Computed values

Q: What does r2SCAN meta-GGA give for InGa2AlP4 in P-42m?
A: The volume is 21.6 A^3/atom.

Task: estimate the r2SCAN meta-GGA result for ordered MnGa₀.₂Al₀.₈ in P4/mmm, no. 123.
Answer: volume 13.9 A^3/atom

Task: estimate the r2SCAN meta-GGA result for Ta₄ReWMnFe in Pmm2, no. 25.
Answer: net magnetization 0.12 μB per atom

Task: estimate the HSE06 hybrid DFT result for NbMnAl in P6₃/mmc, no. 194 (opposite spins on successive (112̄0) layers).
Answer: calculated energy gap 0.00 eV

Q: What does DFT-LDA give for Fe₉Co₂Pt in P4/mmm, no. 123?
A: The net magnetization is 2.15 μB per atom.

Task: estimate the rev-vdW-DF2 result for ordered Ga₀.₅Al₁.₅NSb in Pm, no. 6.
Answer: volume 18.5 A^3/atom

Task: estimate the optPBE-vdW result for YLuAg4O8 in I-4.
Answer: mean density of states in a window of roughly ±0.4 eV centred on EF 0.532 states/eV per atom

Task: estimate the DFT (PBEsol) result for Pb₆SSe₄Te in P3m1, no. 156 (+2.4% biaxial strain in (0001), no Poisson relaxation) (remark: doubtful: the gap is so narrow that the bands may be inverted).
Answer: hole eff. mass (directional harmonic avg.) 0.126 mₑ

Task: estimate the DFT-LDA result for V₂Ga in Cmcm, no. 63.
Answer: Debye characteristic temperature from elastic data 485.6 K

Experimentally, Se (P3121) has a bulk modulus of 7.9 GPa (hexagonal, piston displacement).
Task: estimate the r²SCAN+D3(BJ) result for trigonal Se in P3121.
Answer: B0 19 GPa

Q: What does PET-OMat-S (machine-learned potential) give for wurtzite BeO in P63mc (-3.6% uniaxial strain along [1-100], other dimensions held)?
A: The energy difference ΔE with respect to the unstrained lattice is 12.16 meV per atom and the uniaxial stress σ (positive in tension) is -15.84 GPa.

Task: estimate the vdW-DF-cx result for IrPd₂AgO₆ in R3, no. 146 (keeping the IrNi₂AgO₆ lattice).
Answer: mean density of states in a window of roughly ±0.2 eV centred on EF 0.562 states/eV per atom

Task: estimate the DFT (PBEsol) result for Co3Ir2Si5 in C2/m.
Answer: volume 11.9 A^3/atom

Task: estimate the HSE06+D3(BJ) result for IrSnSe₄ in P2/m, no. 10.
Answer: Debye characteristic temperature from elastic data 268.5 K

Task: estimate the r2SCAN meta-GGA result for MgScInAl in Pmmm, no. 47.
Answer: heat of formation -0.39 eV atom⁻¹

Task: estimate the DFT (PBEsol) result for NaCaLuF₆ in P3, no. 143.
Answer: heat of formation -3.76 eV atom⁻¹

Q: What does DFT-LDA give for Ir3Te2 in R32 (on the lattice of Pt3Te2)?
A: The mean density of states in a window of roughly ±0.2 eV centred on EF is 0.863 states/eV per atom.

Task: estimate the HSE06 hybrid DFT result for LaAuS₂ in Pnnm, no. 58.
Answer: calculated min. direct gap 2.480 eV

Q: What does PET-OMat-S (machine-learned potential) give for VGa₁₂ in Im3̄, no. 204?
A: The heat of formation is -0.03 eV atom⁻¹.

Task: estimate the DFT (PBEsol) result for Pt₇Ni in Fm3̄m, no. 225.
Answer: volume 14.6 A^3/atom

Q: What does rVV10 give for Cd₃LaZr₂ in P4/mmm, no. 123?
A: The heat of formation is -0.13 eV atom⁻¹.

Task: estimate the DFT (PBEsol) result for ScInGaAlAs₄ in Pm, no. 6 (external pressure of 2 GPa).
Answer: calculated energy gap 0.69 eV

Task: estimate the DFT (PBEsol) result for Zr3Sn in P63/mmc.
Answer: heat of formation -0.42 eV atom⁻¹

Task: estimate the DFT (PBEsol) result for TiPd austenite (external pressure of 5 GPa).
Answer: mean density of states in a window of roughly ±0.2 eV centred on EF 1.500 states/eV per atom and mean Fermi velocity ⟨vF⟩ 3.689 10⁵ m/s